{"formula": "PtCu3", "sg": "Pm-3m", "case": "+3% uniaxial strain along [110]", "xc": "DFT-HSE06", "lowest optical phonon at the zone centre (negative if imaginary) [cm⁻¹]": 129.3}